interface of GaN with In0.0625Al0.8125Ga0.125N, coherently strained to (0001)-oriented GaN
functional: HSE06+SOC
conduction band offset Ec(In0.0625Al0.8125Ga0.125N) − Ec(GaN): 0.777 eV
calculated band gap Eg of GaN: 3.223 eV
calculated band gap Eg of In0.0625Al0.8125Ga0.125N: 4.462 eV

hexagonal CuScO2(11-20) with a monoclinic Ba2ZnO3(001) overlayer
functional: r²SCAN+rVV10
work of separation: 1.37 J m⁻²
shortest distance across the interface: 1.99 Å
dipole-induced potential shift at the interface: -0.90 eV

GaN(000-1) covered by Gd
functional: r2SCAN
interface energy per unit area: -3.66 J m⁻²

a-Al2O3/crystalline Pt interface, with 2 O/nm² at the interface
functional: r²SCAN with HSE06 band edges
remark: a learned potential made the glass; doubtful
Schottky barrier Φp: 2.498 eV